Simulation summary

Task: estimate the r2SCAN+rVV10 with HSE06 band edges result for rhombohedral MgTiO3 (10-14) on a cubic LiAlGe (110) substrate.
Answer: band offset VBM(MgTiO3) − VBM(LiAlGe) -4.69 eV and band offset CBM(MgTiO3) − CBM(LiAlGe) 0.247 eV

Q: What does r2SCAN+rVV10 with HSE06 band edges give for tetragonal Ba4As2O (001) on a hexagonal CdSe (11-20) substrate?
A: The band offset VBM(Ba4As2O) − VBM(CdSe) is 0.261 eV and the band offset CBM(Ba4As2O) − CBM(CdSe) is -0.0637 eV.

Q: What does r2SCAN+rVV10 with HSE06 band edges give for P63/mmc WSe2(0001) on F-43m AlP(110)?
A: The band offset VBM(WSe2) − VBM(AlP) is 1.28 eV and the band offset CBM(WSe2) − CBM(AlP) is 0.426 eV.

Task: estimate the r2SCAN+rVV10 with HSE06 band edges result for tetragonal ZnSnSb2 (100) on a monoclinic Lu2SiO5 (10-1) substrate.
Answer: band offset VBM(ZnSnSb2) − VBM(Lu2SiO5) 4.06 eV and band offset CBM(ZnSnSb2) − CBM(Lu2SiO5) -2.09 eV

Task: estimate the r2SCAN+rVV10 with HSE06 band edges result for tetragonal K2PdCl4 (100) on a cubic GaAs (111)A substrate, lattice match 2.
Answer: band offset VBM(K2PdCl4) − VBM(GaAs) -2.38 eV and band offset CBM(K2PdCl4) − CBM(GaAs) -0.641 eV

Task: estimate the r2SCAN+rVV10 with HSE06 band edges result for trigonal SnS2 (0001) on an orthorhombic Sr2PdO3 (001) substrate.
Answer: band offset VBM(SnS2) − VBM(Sr2PdO3) -0.893 eV and band offset CBM(SnS2) − CBM(Sr2PdO3) -0.640 eV

Q: What does r2SCAN+rVV10 with HSE06 band edges give for trigonal Hf2N2S (0001) on an orthorhombic SrGd2O4 (100) substrate (remark: 4f levels left out)?
A: The band offset VBM(Hf2N2S) − VBM(SrGd2O4) is 1.69 eV and the band offset CBM(Hf2N2S) − CBM(SrGd2O4) is -1.65 eV.

Q: What does r2SCAN+rVV10 with HSE06 band edges give for cubic Sc4C3 (110) on a tetragonal LaOF (100) substrate?
A: The band offset VBM(Sc4C3) − VBM(LaOF) is 3.98 eV and the band offset CBM(Sc4C3) − CBM(LaOF) is -1.44 eV.

Q: What does r2SCAN+rVV10 with HSE06 band edges give for cubic ZrO2 (111) on a trigonal SnS2 (0001) substrate, lattice match 2?
A: The band offset VBM(ZrO2) − VBM(SnS2) is -0.356 eV and the band offset CBM(ZrO2) − CBM(SnS2) is 2.36 eV.

Task: estimate the r2SCAN+rVV10 with HSE06 band edges result for orthorhombic RuGa2 (001) on a cubic GaAs (111)B substrate.
Answer: band offset VBM(RuGa2) − VBM(GaAs) 0.505 eV and band offset CBM(RuGa2) − CBM(GaAs) -0.212 eV

Q: What does r2SCAN+rVV10 with HSE06 band edges give for C2/m SrBi2O4(100) on Pnma SnS(100)?
A: The band offset VBM(SrBi2O4) − VBM(SnS) is -0.920 eV and the band offset CBM(SrBi2O4) − CBM(SnS) is 1.39 eV.

Task: estimate the r2SCAN+rVV10 with HSE06 band edges result for tetragonal Mg2NF (001) on a monoclinic Ga2O3 (100) substrate.
Answer: band offset VBM(Mg2NF) − VBM(Ga2O3) 2.11 eV and band offset CBM(Mg2NF) − CBM(Ga2O3) 1.61 eV

Q: What does r2SCAN+rVV10 with HSE06 band edges give for cubic ZnSe (110) on a cubic VFeSb (110) substrate?
A: The band offset VBM(ZnSe) − VBM(VFeSb) is -1.41 eV and the band offset CBM(ZnSe) − CBM(VFeSb) is -0.509 eV.

Task: estimate the r2SCAN+rVV10 with HSE06 band edges result for tetragonal AgGaSe2 (110) on a cubic CaF2 (111) substrate.
Answer: band offset VBM(AgGaSe2) − VBM(CaF2) 4.78 eV and band offset CBM(AgGaSe2) − CBM(CaF2) -3.32 eV

Task: estimate the r2SCAN+rVV10 with HSE06 band edges result for cubic SrTiO3 (100) on a cubic ScF3 (100) substrate.
Answer: band offset VBM(SrTiO3) − VBM(ScF3) 3.45 eV and band offset CBM(SrTiO3) − CBM(ScF3) -2.01 eV

Q: What does r2SCAN+rVV10 with HSE06 band edges give for tetragonal KN3 (001) on a cubic Si (100) substrate?
A: The band offset VBM(KN3) − VBM(Si) is -1.85 eV and the band offset CBM(KN3) − CBM(Si) is 2.55 eV.

Task: estimate the r2SCAN+rVV10 with HSE06 band edges result for tetragonal CuGaS2 (110) on a trigonal Mg3Nb6O11 (11-20) substrate.
Answer: band offset VBM(CuGaS2) − VBM(Mg3Nb6O11) -0.340 eV and band offset CBM(CuGaS2) − CBM(Mg3Nb6O11) 0.663 eV

Task: estimate the r2SCAN+rVV10 with HSE06 band edges result for tetragonal CaHBr (001) on a cubic Ge (100) substrate.
Answer: band offset VBM(CaHBr) − VBM(Ge) -2.25 eV and band offset CBM(CaHBr) − CBM(Ge) 2.23 eV

Task: estimate the r2SCAN+rVV10 with HSE06 band edges result for cubic Ba2MgWO6 (110) on a tetragonal AgAlSe2 (110) substrate.
Answer: band offset VBM(Ba2MgWO6) − VBM(AgAlSe2) -1.95 eV and band offset CBM(Ba2MgWO6) − CBM(AgAlSe2) 0.0289 eV

Task: estimate the r2SCAN+rVV10 with HSE06 band edges result for P63/mmc InGaO3(0001) on R-3m Ba3V2O8(0001).
Answer: band offset VBM(InGaO3) − VBM(Ba3V2O8) -2.95 eV and band offset CBM(InGaO3) − CBM(Ba3V2O8) -4.99 eV

Task: estimate the r2SCAN+rVV10 with HSE06 band edges result for cubic BeTe (110) on a tetragonal CuGaS2 (101) substrate.
Answer: band offset VBM(BeTe) − VBM(CuGaS2) 0.372 eV and band offset CBM(BeTe) − CBM(CuGaS2) 0.572 eV

Q: What does r2SCAN+rVV10 with HSE06 band edges give for P-4m2 AlInAs2(001) [zincblende (100)] on P4/nmm LaSF(101), fit 3?
A: The band offset VBM(AlInAs2) − VBM(LaSF) is 1.82 eV and the band offset CBM(AlInAs2) − CBM(LaSF) is 0.868 eV.

Task: estimate the r2SCAN+rVV10 with HSE06 band edges result for tetragonal ThOSe (001) on a monoclinic Gd3BiO3 (100) substrate (remark: 4f levels left out).
Answer: band offset VBM(ThOSe) − VBM(Gd3BiO3) -1.86 eV and band offset CBM(ThOSe) − CBM(Gd3BiO3) -1.17 eV

Q: What does r2SCAN+rVV10 with HSE06 band edges give for tetragonal AgGaS2 (101) on a tetragonal InGaP2 (100) [zincblende (110)] substrate?
A: The band offset VBM(AgGaS2) − VBM(InGaP2) is -0.610 eV and the band offset CBM(AgGaS2) − CBM(InGaP2) is -0.119 eV.

Task: estimate the r2SCAN+rVV10 with HSE06 band edges result for trigonal CaI2 (0001) on a hexagonal BN (0001) substrate.
Answer: band offset VBM(CaI2) − VBM(BN) -0.111 eV and band offset CBM(CaI2) − CBM(BN) -1.35 eV

Task: estimate the r2SCAN+rVV10 with HSE06 band edges result for P-3m1 ZrS2(0001) on Fm-3m CeO2(111).
Answer: band offset VBM(ZrS2) − VBM(CeO2) -0.219 eV and band offset CBM(ZrS2) − CBM(CeO2) -2.03 eV

Q: What does r2SCAN+rVV10 with HSE06 band edges give for I4/mmm Ba2ZrO4(001) on I-42d ZnSnAs2(100)?
A: The band offset VBM(Ba2ZrO4) − VBM(ZnSnAs2) is -2.59 eV and the band offset CBM(Ba2ZrO4) − CBM(ZnSnAs2) is 1.38 eV.

Q: What does r2SCAN+rVV10 with HSE06 band edges give for tetragonal Sr4As2O (001) on a cubic Si (100) substrate?
A: The band offset VBM(Sr4As2O) − VBM(Si) is -0.302 eV and the band offset CBM(Sr4As2O) − CBM(Si) is 0.330 eV.

Task: estimate the r2SCAN+rVV10 with HSE06 band edges result for cubic Ge (110) on a cubic ErNiSb (110) substrate, lattice match 2 (remark: 4f levels left out).
Answer: band offset VBM(Ge) − VBM(ErNiSb) 0.324 eV and band offset CBM(Ge) − CBM(ErNiSb) 0.598 eV

Task: estimate the r2SCAN+rVV10 with HSE06 band edges result for monoclinic Sr2B2O5 (001) on an orthorhombic YAlO3 (001) substrate.
Answer: band offset VBM(Sr2B2O5) − VBM(YAlO3) -0.231 eV and band offset CBM(Sr2B2O5) − CBM(YAlO3) -1.42 eV

Q: What does r2SCAN+rVV10 with HSE06 band edges give for orthorhombic PrScO3 (001) on a cubic CdS (110) substrate (remark: 4f levels left out)?
A: The band offset VBM(PrScO3) − VBM(CdS) is -0.841 eV and the band offset CBM(PrScO3) − CBM(CdS) is 3.11 eV.

Task: estimate the r2SCAN+rVV10 with HSE06 band edges result for triclinic Ca2V2O7 (001) on a hexagonal WS2 (0001) substrate.
Answer: band offset VBM(Ca2V2O7) − VBM(WS2) -2.32 eV and band offset CBM(Ca2V2O7) − CBM(WS2) 0.687 eV